Computed values

r2SCAN meta-GGA run on monoclinic CeGeOS2 (P21/m) finished: atomic volume = 18.4 Å^3/atom
r2SCAN meta-GGA run on orthorhombic AcNpPO2 (Cmcm) finished: size of the O NMR quadrupolar coupling C_Q = 0.293 MHz, frequency of the uppermost O NQR line = 0.086 MHz
r2SCAN with HSE06 band edges run on monoclinic CuNb3O8 (P21/c), point defect Nb_Cu finished: transition level (0/2+) above E_v = 1.34 eV, transition level (0/2+) below E_c = 0.43 eV
r2SCAN meta-GGA run on monoclinic Zr5Pt (Cm) finished: EFG V_zz (Pt) = 25.2 ×10²¹ V/m², Pt quadrupolar asymmetry parameter η_Q = 0.42